A surface Ru atom (bonded to 9 Ru, and to C of the adsorbate; level with the adsorbate-free surface's top heavy atom; one of 6 alike) beside reacted InMe3 (split into CH3In (on Ru) and 2 × CH3 (on Ru)) on pristine ruthenium (0001) substrate (adsorption density 0.99 nm⁻²) was studied in RPBE ΔSCF on r2SCAN+rVV10 geometries (remark: its lab check passed, but had no case like this; other products may be lower), where its Fermi-referenced Ru 3d5/2 XPS binding energy calibrated to a single measured peak equals 279.78 eV and its binding energy offset of the ruthenium 3d5/2 photoemission peak from the substrate's own peak equals -0.22 eV.